[LDA (VWN)] Ru2CuAl (P4/mmm): calculated Eg = 0.00 eV